Fm-3m SrF2(110) on P63/mmc MoSe2(0001) / r2SCAN+rVV10 with HSE06 band edges / valence offset (film less substrate) -3.30 eV / conduction offset (film less substrate) 4.37 eV
R3m InGaZnO<sub>4</sub>(11-20) contacted by Fm-3m NiSi<sub>2</sub>(110), fit 2 / r2SCAN+rVV10 with HSE06 band edges (remark: this method failed a lab check: a barrier's change between two metals on one substrate) / electron barrier 0.0233 eV / hole barrier 2.96 eV
TaB<sub>2</sub>/GaSb(001) / r2SCAN with HSE06 band edges (remark: this method failed a lab check: a barrier's change between two contacts on one III–V crystal; this method failed a lab check: a barrier's change between two nitrides or other such compounds on Si or Ge) / electron barrier 0.285 eV / hole barrier 0.252 eV
F-43m BP(111)A with a P-3m1 SrMg<sub>2</sub>N<sub>2</sub>(0001) overlayer, fit 3 / r2SCAN+rVV10 / work of separation 1.99 J/m² / shortest distance across 1.42 Å / interface dipole -2.73 eV